Calculated properties

amorphous In-Ga-Zn oxide (In:Ga:Zn = 3:1:1), Zn atom (bonded to 4 O; 3.67 Å from the defect) at an O vacancy with one H 3.6 Å away (charge -1; as H on metal; the missing O was bonded to 2 In and 1 Zn; the metals nearest to the vacant site are In at 1.6 Å, In at 2.1 Å, In at 2.2 Å, Zn at 2.6 Å and Zn at 3.1 Å) / DFT (r2SCAN) (remark: not checked against measurements; a learned potential made the glass; it may ionize in a larger cell; metals trap two of the electrons, and in HSE06 such forms are almost never as stable as charge +1; without the cell's charged background, about 0.2 eV higher per unit of positive charge; with the core hole its sign may differ) / initial-state Zn 1s core-level shift (CLS) from the mean Zn binding energy in the defect-free film: -0.13 eV / Zn 1s binding energy shift in the initial-state approximation, relative to the same atom without the defect: 0.05 eV